DFT results

- barium tin titanium oxide (Ba2SnTiO6) (Amm2), -1% biaxial strain in the (001) plane: PBEsol longest Ti bond length in the first coordination shell 1.933 Å, (001) out-of-plane strain 0.637 %
- FeB-type TiSi (Pnma), +2% uniaxial strain along [001]: PBE longest Ti bond length in the first coordination shell 2.786 Å, mean ε_trans -0.417 %
- Ti2PtPdSi4 (Pm), -3.6% biaxial strain in the (100) plane: PBE longest Ti bond length in the first coordination shell 3.127 Å, (100) out-of-plane strain 7.128 %
- ordered Hf0.75Ti0.25Te2 (P2/m), +0.75% biaxial strain in the (001) plane: PBE+D3(BJ) longest Ti bond length in the first coordination shell 2.793 Å, (001) out-of-plane strain -0.328 %
- hafnium zirconium titanium nitride (Hf2ZrTiN4) (P2/m), -0.5% biaxial strain in the (001) plane: PBEsol longest Ti bond length in the first coordination shell 2.204 Å, (001) out-of-plane strain 0.428 %
- HfZr2TiO8 (Pm), +3% biaxial strain in the (001) plane: PBEsol longest Ti bond length in the first coordination shell 2.062 Å, (001) out-of-plane strain -4.731 %
- Ti3W3Ir2 intermetallic (Pmm2), +1.2% biaxial strain in the (001) plane: r2SCAN longest Ti bond length in the first coordination shell 3.121 Å, (001) out-of-plane strain -0.690 %
- HfW2TiO8 (Cmm2), -1.5% biaxial strain in the (001) plane: PBE longest Ti bond length in the first coordination shell 2.124 Å, (001) out-of-plane strain 1.754 %